Compound & Space group & System & Functional & Remark & Result & observed \\
\hline
TiSnS$_4$ & No. 82 & - & DFT (LDA) & - & hole effective mass m$_h$* harmonically averaged over directions 0.706 m0; polycrystalline shear modulus in the Voigt-Reuss-Hill approximation 12.60 GPa; VRH Young's modulus 31.82 GPa; elastic stiffness constant C$_{11}$ 30.73 GPa; elastic stiffness constant C$_{12}$ 10.84 GPa & - \\
Al$_2$AsBi & No. 156 & constrained to the Al$_2$AsSb lattice & DFT-PBE & - & average nearest-neighbor distance ⟨d$_{NN}$⟩ 2.531 Å; ⟨d$_{NN}$⟩ (Bi site, 4-fold coordination) 2.677 Å & - \\
magnesium sulfide (MgS) & No. 186 & - & WC & - & calculated min. direct gap 3.211 eV & - \\
HfZrNbS$_6$ & No. 156 & (0001) plane strained biaxially by +1.2% & PBE+D3(BJ) & - & lattice parameter a 3.562 Å; unit cell dimension c 17.09 Å; ρ$_{calc}$ 4.905 g/cm3; average nearest-neighbor distance ⟨d$_{NN}$⟩ 2.528 Å; shortest center-to-vertex distance in the S coordination polyhedron 2.514 Å; maximum distance from S to its first-shell neighbors 2.544 Å & - \\
Fe$_3$Ni$_5$ & No. 25 & - & MACE-MPA-0 (machine-learned potential) & - & formation energy from the elements -0.02 eV atom⁻¹ & - \\
ScGaS$_3$ & No. 156 & pressure: 1.5 GPa & PBE+D3(BJ) & without LO-TO splitting & maximum zone-center phonon frequency (no LO-TO splitting) 428 cm⁻¹ & - \\
InVTe3 & P3m1 & +2% biaxial strain in the (0001) plane, other dimensions held & PBE+D3(BJ) & - & average nearest-neighbor distance ⟨d$_{NN}$⟩ 2.783 Å; shortest center-to-vertex distance in the Te coordination polyhedron 2.769 Å; maximum distance from Te to its first-shell neighbors 2.816 Å & - \\
BaTiO3 & Amm2 & - & DFT-PBEsol & - & lowest zone-center optical phonon frequency (negative if imaginary) -78.90 cm⁻¹; mean clamped-ion dielectric constant 6.028; direction-averaged n(0) 2.455 & refractive index 2.395 (orthorhombic, at 589 nm, least principal value); BaTiO3 (P4mm): electronic permittivity 5.8 (square of refractive index) \\
GeSi$_{15}$ & No. 38 & - & HSEsol & - & calculated electronic band gap 1.05 eV & - \\
BaSrPdO3 & Imm2 & at 3 GPa & HSE06@PBE & - & calculated electronic band gap 2.14 eV & - \\
In6AlP7 & I-4m2 & - & DFT (LDA) & - & electron band mass 0.08 m0 & - \\
VTiCoSi$_2$ & No. 119 & - & DFT-PBE & - & net magnetic moment μ 0.44 μB per atom & - \\